Within TASK, O vacancy with added H near the amorphous HfO2/amorphous SiO2 interface (model 2) (1.0 Å from interface 1 on the amorphous HfO2 side) (remark: one site in one model; shallow levels aren't counted; the passivant doesn't stay bonded at the defect; a nearby site is lower; a lower state of another sort isn't counted; its depth differs with its charge) is found to have a thermodynamically stable charge state with EF at the valence band maximum of amorphous HfO2 of 3 e and a defect charge state with the Fermi level at the conduction band edge of amorphous HfO2 of 1 e.